AM05 predicts that ordered Ge0.875Si0.125 (R3) (shear strain of +1.5% between the [0001] and [1-100] directions) has a DOS near EF (about ±0.2 eV) of 0.150 states/eV per atom.

PBEsol gives CrCuK4S4 (I222) a DOS near EF (about ±0.2 eV) of 0.490 states/eV per atom, a spin polarization P close to the Fermi level of 100 % and a largest local spin magnetic moment μ_spin of 2.587 μ_B.

TPSS gives TiPdSi2 (P21/m) (+1.2% biaxial strain in the (100) plane) a DOS near EF (about ±0.2 eV) of 0.330 states/eV per atom.

WC predicts that ordered Ta0.5Nb0.5As0.5P0.5 (Imm2) (+1.6% [010] uniaxial strain, lateral dimensions fixed) has a DOS near EF (about ±0.2 eV) of 0.153 states/eV per atom and a mean Fermi velocity ⟨vF⟩ of 3.434 10⁵ m/s.